Computed values

gaseous ReBr5 by ωB97M-V//PBE0-D3(BJ) → E(BS singlet) − E(triplet) 30.5 kJ mol⁻¹
clean RuAl(110) surface, surface Ru atom (bonded to 6 Al and 4 Ru, and to C and Al of the adsorbate; 0.2 Å above the adsorbate-free surface's top heavy atom) beside reacted AlHMe2 (split into C2H6Al (on Ru) and H (on Ru)), coverage 1.00 per nm² by PBEsol ΔSCF on r2SCAN+rVV10 geometries (remark: its lab check passed, but had no case like this; its calibration, in a metal, may not carry over; other products may be lower) → binding energy E_b of the ruthenium 3d5/2 level with respect to the Fermi energy after calibration to one experimental line 278.92 eV
gas-phase dissociative electron attachment e⁻ + Si(allyl)Cl3 → Si(allyl)Cl2 + Cl⁻ by CCSD(T)//ωB97X-D3(BJ) (remark: not checked against measurements) → E_th (thermochemical, 0 K) 1.26 eV
amorphous multicomponent oxide with In, Ga and Zn cations in a mole ratio of 1:1:2, In atom (bonded to 5 O at 2.05 to 2.20 Å), defect-free, quenched sample 1 by r2SCAN with semicore states (remark: such values missed their lab check, which had only other elements; a learned potential made the glass) → ¹¹⁵In NQCC (C_Q) 110 MHz
clean TiN(100) surface, reaction [C5H4N]* + Mo(NtBu)2(NMe2)2 → NMe2* + [C5H4N]Mo(NtBu)2(NMe2)* (Mo(NtBu)2(NMe2)2 = bis(tert-butylimido)bis(dimethylamido)molybdenum) at a full inhibitor layer of pyridine (bound by pyridine → C5H4N* + ½ H2; 4.5 per nm²), 1.78 nm² cell by r2SCAN+rVV10 (remark: not checked against measurements; from a constrained structure, not a true saddle) → E_TS − E(separated reactants) 4.47 eV, ΔE‡ (from the adsorbed state) 5.18 eV
vitreous MgAl2O4, reaction Mg-O + H2O → Mg-OH + H-O of one molecule with one Mg-O bond, at one 2.14 Å bond picked for a low product, with the attacked Mg bonded to 5 O, and the leaving O to 2 Al and 2 Mg at angles of 106°, 116° and 130° to the bond, with the molecule beside it, before it reacts by r2SCAN+rVV10 (remark: a learned potential made the glass; other bonds change too) → atoms-in-molecules (AIM) charge on the Mg undergoing attack 1.68 e, Bader charge on the leaving O atom -1.65 e, net Bader charge on the reacting molecule's O -1.43 e, atoms-in-molecules (AIM) net charge of the transferred hydrogen 0.63 e
the aqueous cleavage of the Si-C bond of Si(OH)3-CH2CH2SiH3 (a cluster model of SiC or SiCO) by OH⁻, 3 further explicit waters, etchant at 1 mol/L, associative path by ωB97M-V/SMD//B3LYP-D4 (remark: this method missed its lab check) → gas-phase electronic contribution to the activation free energy at 25 °C 95.7 kJ mol⁻¹, ΔΔG‡_solv (continuum model, 25 °C) 40.2 kJ mol⁻¹, ZPE correction to the activation free energy at 25 °C 0.5 kJ mol⁻¹, thermal enthalpy contribution to ΔG‡ at 25 °C -5.8 kJ mol⁻¹, −TΔS contribution to ΔG‡ at 25 °C 13.7 kJ mol⁻¹
aqueous cleavage of the Si-O bond of Si(OH)2-O in the ring Si(OH)2O(SiH2O)2 (a cluster model of strained SiO2) by water (helped by H3PO4), 3 further explicit waters, etchant at 1 mol/L, associative path by ωB97M-V/SMD//B3LYP-D4 (remark: this method missed its lab check) → electronic energy of the entrance-channel complex relative to the separated-reactant asymptote -39.2 kJ mol⁻¹, ΔE_elec of TS1 (Si-O formation) vs. separated reactants 0.9 kJ mol⁻¹, electronic energy of intermediate 1 (adduct) referenced to the infinitely separated reactants -13.3 kJ mol⁻¹, E_el(TS2, H transfer) − E_el(separated reactants) 5.4 kJ mol⁻¹, INT2 (adduct) electronic energy relative to infinitely separated reactants 3.9 kJ mol⁻¹, electronic energy at the third saddle point (breaking Si···O bond, transfer of H) with the separated reactants taken as zero 13.7 kJ mol⁻¹